Calculated properties

Q: What does r²SCAN give for Sn in Si(001) at +1% strain under I at Δμ = 0 eV?
A: The clearing potential is -1.14 eV and the distance to a phase boundary is 1 eV.